Simulation summary

Within r2SCAN+rVV10, YSe2 (P4/nmm, tetragonal) is found to have a width of the hyperbolic energy window of 1.72 eV, a CIELAB chroma C*ab of 27, a lightness L* of 62, an a* of 18, a CIELAB b* of 20 and a minimum ħω_p over polarizations of 0.22 eV.
Within r2SCAN, Sc2Rh6P (Fm-3m, cubic) is found to have a width of the hyperbolic energy window of 0.00 eV, a CIELAB chroma C*ab of 8, a lightness L* of 82, an a* of -2, a CIELAB b* of 8 and a minimum ħω_p over polarizations of 4.30 eV.
Within r2SCAN+rVV10, BiTaS2 (P-6m2, hexagonal) is found to have a width of the hyperbolic energy window of 0.56 eV, a CIELAB chroma C*ab of 5, a lightness L* of 70, an a* of 5, a CIELAB b* of 1 and a flat-surface absorptance averaged over the solar spectrum of 46 %.
Within r2SCAN+rVV10, In4Sn (I4/m, tetragonal) is found to have a width of the hyperbolic energy window of 0.00 eV, a CIELAB chroma C*ab of 0.00, a lightness L* of 95, an a* of 0.00, a CIELAB b* of 0.00 and a minimum ħω_p over polarizations of 9.16 eV.
CsPt4Si4 (I4/m, tetragonal) was studied in r2SCAN+rVV10, where its width of the hyperbolic energy window equals 0.00 eV, its CIELAB chroma C*ab equals 5, its lightness L* equals 71, its a* equals 1, its CIELAB b* equals -5 and its minimum ħω_p over polarizations equals 2.72 eV.
Au2Ga2Sn (I4/mmm, tetragonal) was studied in r2SCAN, where its width of the hyperbolic energy window equals 0.00 eV, its CIELAB chroma C*ab equals 3, its lightness L* equals 89, its a* equals 3, its CIELAB b* equals 0.00 and its minimum ħω_p over polarizations equals 6.19 eV.
Within r2SCAN, IrO2 (P42/mnm, tetragonal) is found to have a width of the hyperbolic energy window of 0.00 eV, a CIELAB chroma C*ab of 16, a lightness L* of 45, an a* of 15, a CIELAB b* of -5 and a minimum ħω_p over polarizations of 3.17 eV.
Within r2SCAN, ordered Mg0.75Hg0.25 (P63/mmc, hexagonal) is found to have a width of the hyperbolic energy window of 0.00 eV, a CIELAB chroma C*ab of 4, a lightness L* of 90, an a* of 3, a CIELAB b* of -3 and a minimum ħω_p over polarizations of 6.23 eV.
CaAl (Cmcm, orthorhombic) was studied in r2SCAN, where its width of the hyperbolic energy window equals 0.50 eV, its CIELAB chroma C*ab equals 4, its lightness L* equals 81, its a* equals 1, its CIELAB b* equals 4 and its minimum ħω_p over polarizations equals 2.42 eV.
LiMgGa (P63/mmc) was studied in r2SCAN, where its width of the hyperbolic energy window equals 0.00 eV, its CIELAB chroma C*ab equals 5, its lightness L* equals 89, its a* equals 1, its CIELAB b* equals 5 and its minimum ħω_p over polarizations equals 6.37 eV.
Mo2BC (Cmcm) was studied in r2SCAN+rVV10, where its width of the hyperbolic energy window equals 0.00 eV, its CIELAB chroma C*ab equals 1, its lightness L* equals 83, its a* equals 0.00, its CIELAB b* equals 1 and its minimum ħω_p over polarizations equals 3.19 eV.
Li2Sn5 (P4/mbm, tetragonal) was studied in r2SCAN, where its width of the hyperbolic energy window equals 0.00 eV, its CIELAB chroma C*ab equals 1, its lightness L* equals 95, its a* equals -1, its CIELAB b* equals 0.00 and its minimum ħω_p over polarizations equals 7.45 eV.